Computed values

* AgNi$_6$Au (space group P4/mmm): SOGGA near-Fermi-level density of states (DOS, window half-width ≈ 0.2 eV) 1.568 states/eV per atom, spin polarisation of the electronic states near the Fermi level -74.01 %, maximum site-projected spin moment 0.519 μ_B